- Lu₃AlO₆ (R3̄, rhombohedral): TASK calculated E_gap 6.56 eV